ordered Hf0.5Zr0.5O2 in Pc, N–W defect pair (N_O–W_Hf), polar ortho. phase, Hf and Zr (001) planes stacked alternately, O site of coordination number 3, net charge +3, C1 defect symmetry | DFT (r2SCAN) (remark: the structure may be metastable in r2SCAN) | N–O bond length at the defect 1.464 Å | net μ_spin 0 μ_B
alpha-Al2O3 in R-3c, N on O's site next to Y on Al's site, charge +1, C1 symmetry | HSE06 at r2SCAN's lattice | N–O bond length at the defect 1.528 Å